Calculated properties

CCSD(T)//ωB97X-D3(BJ) predicts that the reaction of Pt(CH$_2$CHCH$_2$)$_2$ with HCl to form Pt(CH$_2$CHCH$_2$)Cl and CH$_3$CHCH$_2$ in the gas phase (remark: the same calculation in ωB97M-V missed its lab check on activation energies; a lower saddle may exist; its basis overbinds saddles with such heavy atoms, so the barrier is probably too low) has an activation enthalpy at 298 K relative to the separated reactants on the singlet surface of 80.8 kJ mol⁻¹.
rev-vdW-DF2//PBE0-D3(BJ) predicts that the gas-phase reaction SiI3OCH(CH3)2 → CH3CHCH2 + SiI3OH (remark: the same calculation in ωB97M-V missed its lab check on main-group barriers) has a ΔH‡(298 K), single step of 185.2 kJ mol⁻¹.
PBE0-D3(BJ)//ωB97X-D3(BJ) predicts that the gas-phase ligand exchange Si(CH3)3(N(CH3)2) + SiH2Cl2 → SiCl(CH3)3 + SiH2ClN(CH3)2 (remark: not checked against measurements) has an activation enthalpy at 298 K relative to the separated reactants on the singlet surface of 72.4 kJ mol⁻¹.
PBE0-D3(BJ) gives the gas-phase reaction SiH3(tBu) → SiH2 + isobutane (remark: the same calculation in ωB97M-V missed its lab check) a one-step activation enthalpy at 298 K of 273.3 kJ mol⁻¹ and an entropy change from reactants to transition state at 298 K and 1 bar, one step of 13 J/(mol K).
ωB97M(2)//PBE0-D3(BJ) gives the gas-phase reaction Nb(NtBu)(NEt2)3 → Nb(NtBu)H(NEt2)2 + EtN=CHMe (remark: not checked against measurements; the saddle lies below the separated products) a one-step activation enthalpy at 298 K of 160.4 kJ mol⁻¹.
r²SCAN-D4//PBE0-D3(BJ) gives the gas-phase reaction SeH(NHMe) → Se + MeNH2 (remark: not checked against measurements; the products need a change of spin) a one-step activation enthalpy at 298 K of 135.7 kJ mol⁻¹.
ωB97M-V//ωB97X-D3(BJ) gives the vapor-phase conversion of Rh(CH$_2$CHCH$_2$)$_3$ and SiH$_2$Cl$_2$ into Rh(CH$_2$CHCH$_2$)$_2$Cl and SiH$_2$ClCH$_2$CHCH$_2$ by exchange of ligands (remark: not checked against measurements; part of the path wasn't followed, so the barrier may be higher) an activation enthalpy at 298 K relative to the separated reactants on the singlet surface of 66.2 kJ mol⁻¹.
PBE0-D3(BJ) gives the gas-phase reaction P(OtBu)3 + NH3 → P(NH2)(OtBu)2 + tBuOH (remark: not checked against measurements; the barrier from the reactants' complex may be much higher) an enthalpy of activation, ΔH‡, at T = 298 K for a single step, with separated reactants as the zero of enthalpy of 143.9 kJ mol⁻¹ and an entropy of activation at 298 K and 1 bar (elementary step, from separated reactants) of -163 J/(mol K).
ωB97M(2)//PBE0-D3(BJ) gives the gas-phase reaction BH2(OMe) → BH + MeOH (remark: not checked against measurements; the saddle lies below the separated products) a one-step activation enthalpy at 298 K of 463.3 kJ mol⁻¹.
r²SCAN-D4//ωB97X-D3(BJ) predicts that gas-phase abstraction from SiF$_4$ by CH$_3$ to form SiF$_3$ and CH$_3$F (remark: the same calculation in ωB97M-V missed its lab check on activation energies) has an activation enthalpy at 298 K relative to the separated reactants on the doublet surface of 248.7 kJ mol⁻¹.
ωB97M(2)//PBE0-D3(BJ) gives the gas-phase reaction TiH(NMe2)3 → Ti(NMe2)2 + HNMe2 (remark: not checked against measurements; the saddle lies below the separated products; the program warned about an electronic state; the products need a change of spin) a one-step activation enthalpy at 298 K of 209.0 kJ mol⁻¹.
ωB97M-V//ωB97X-D3(BJ) gives the bimolecular gas-phase abstraction step H + MoO$_2$Cl$_2$ → MoO$_2$Cl + HCl (remark: this method missed its lab check on activation energies; a lower saddle may exist) an activation enthalpy at 298 K relative to the separated reactants on the doublet surface of 14.2 kJ mol⁻¹.
PBE0-D3(BJ)//ωB97X-D3(BJ) predicts that gas-phase abstraction from MoO$_2$F$_2$ by CH$_3$ to form MoO$_2$F and CH$_3$F (remark: the same calculation in ωB97M-V missed its lab check on activation energies) has an activation enthalpy at 298 K relative to the separated reactants on the doublet surface of 91.2 kJ mol⁻¹.
ωB97M-V//PBE0-D3(BJ) predicts that the gas-phase reaction HfH4 + H2S → HfH3(SH) + H2 (remark: not checked against measurements; the reactants first form a complex; the barrier from the reactants' complex may be much higher) has an enthalpy of activation, ΔH‡, at T = 298 K for a single step, with separated reactants as the zero of enthalpy of -20.9 kJ mol⁻¹, a G$_{TS}$ − ΣG(separated reactants) at 298 K and 1 bar, one step of 13 kJ mol⁻¹, a G$_{TS}$ − ΣG(separated reactants) at 500 K and 1 bar, one step of 36 kJ mol⁻¹ and a G$_{TS}$ − ΣG(separated reactants) at 700 K and 1 bar, one step of 59 kJ mol⁻¹.
ωB97M-V//PBE0-D3(BJ) gives the gas-phase reaction Si2H6 + NH3 → SiH2(SiH3)(NH2) + H2 (remark: not checked against measurements; the barrier from the reactants' complex may be much higher) an enthalpy of activation, ΔH‡, at T = 298 K for a single step, with separated reactants as the zero of enthalpy of 160.5 kJ mol⁻¹, a G$_{TS}$ − ΣG(separated reactants) at 298 K and 1 bar, one step of 201 kJ mol⁻¹, a G$_{TS}$ − ΣG(separated reactants) at 500 K and 1 bar, one step of 228 kJ mol⁻¹ and a G$_{TS}$ − ΣG(separated reactants) at 700 K and 1 bar, one step of 255 kJ mol⁻¹.
ωB97M(2)//PBE0-D3(BJ) gives the gas-phase reaction Se(OtBu)2 + H2O → Se(OH)(OtBu) + tBuOH (remark: not checked against measurements; the barrier from the reactants' complex may be much higher) an enthalpy of activation, ΔH‡, at T = 298 K for a single step, with separated reactants as the zero of enthalpy of 135.6 kJ mol⁻¹.
CCSD(T)//ωB97M-V predicts that the gas-phase reaction NiCl2 + H2 → NiHCl + HCl (remark: not checked against measurements; the saddle lies below the separated products; the program warned about an electronic state; a large T1 diagnostic; oxidative addition wasn't searched) has an enthalpy of activation, ΔH‡, at T = 298 K for a single step, with separated reactants as the zero of enthalpy of 103.6 kJ mol⁻¹.
CCSD(T)//PBE0-D3(BJ) predicts that the gas-phase reaction Al(dmap)I2 → Al(CH3N(CH2)CH2CH(CH3)O)I + HI (dmap: 1-dimethylamino-2-propoxide) (remark: the same calculation in ωB97M-V missed its lab check on main-group barriers; the saddle lies below the separated products; a bond opens before this saddle, over an unknown barrier) has a ΔH‡(298 K), single step of 277.0 kJ mol⁻¹.
CCSD(T)//ωB97X-D3(BJ) predicts that the gas-phase ligand exchange MoCl4 + Si2H6 → MoHCl3 + SiH3SiH2Cl (remark: not checked against measurements; its basis overbinds saddles with such heavy atoms, so the barrier is probably too low) has an enthalpy of activation at 298 K (triplet pathway, from separated reactants) of 91.0 kJ mol⁻¹.
ωB97M-V//ωB97X-D3(BJ) predicts that the gas-phase reaction Si(CH3)3(OCH3) + Si(OH)2(OSiH3)2 → Si(CH3)3(OSi(OH)(OSiH3)2) + CH3OH (second reactant: a molecular model of a geminal silanol; surface modeled: silica) (remark: not checked against measurements) has an activation enthalpy at 298 K relative to the separated reactants on the singlet surface of 88.9 kJ mol⁻¹.
CCSD(T)//PBE0-D3(BJ) predicts that the gas-phase reaction AlH2(vinyl) → AlH3 + C2H2 (remark: not checked against measurements) has a one-step activation enthalpy at 298 K of 186.0 kJ mol⁻¹.
PBE0-D3(BJ) gives the gas-phase reaction Ti(C5Me5)(OMe)3 + H2 → TiH(OMe)3 + C5Me5H (remark: not checked against measurements) an enthalpy of activation, ΔH‡, at T = 298 K for a single step, with separated reactants as the zero of enthalpy of 211.0 kJ mol⁻¹ and an entropy of activation at 298 K and 1 bar (elementary step, from separated reactants) of -134 J/(mol K).
ωB97M(2)//PBE0-D3(BJ) predicts that the gas-phase reaction Ti(C5Me5)(OMe)3 + NH3 → Ti(C5Me5)(NH2)(OMe)2 + MeOH (remark: not checked against measurements; the saddle lies below the separated products; the barrier from the reactants' complex may be much higher) has an enthalpy of activation, ΔH‡, at T = 298 K for a single step, with separated reactants as the zero of enthalpy of 55.9 kJ mol⁻¹.
PBE0-D3(BJ)//ωB97X-D3(BJ) predicts that the gas-phase abstraction Ru(cymene)(chd) + H → Ru(cyclo[C(CH(CH2)(CH3))CHCHC(CH3)CHCH])(chd) + H2 (chd: 1,3-cyclohexadiene, cymene: p-cymene) (remark: the same calculation in ωB97M-V missed its lab check on activation energies) has an activation enthalpy at 298 K relative to the separated reactants on the doublet surface of 26.2 kJ mol⁻¹.